First-principles data

compound, symmetry, case, functional, remark, arsenic-75 hyperfine tensor eigenvalue with the smallest absolute value [MHz], ⁷⁵As A-tensor principal value (second largest in magnitude) [MHz], ⁷⁵As A-tensor principal value A3 (ordered by increasing magnitude) [MHz]
zinc-blende GaAs, "F-43m, no. 216", "magnesium–vacancy complex (Mg_Ga–V_As), charge +1, spin 1/2, about C3v symmetry, nucleus: As with 4 Ga at 2.43 to 2.49 Å, 2.43 Å from the atom with the most spin, mean of 3 alike", HSE06, this charge is never the stable one; not fully relaxed; the isotropic part lacks core polarization; in a test radical the isotropic part was over 25% off the all-electron value, -4.92, -6.65, 10.7
rutile GeO2, "P4_2/mnm, no. 136", "arsenic–fluorine complex (As_Ge–F_O), charge +1, spin 1/2, about Cs symmetry, nucleus: As with 5 O at 1.78 to 1.94 Å, part of the defect and with the most spin", HSE06, this charge is never the stable one; the isotropic part lacks core polarization; in a test radical the isotropic part was over 25% off the all-electron value, 6914, 6923, 7100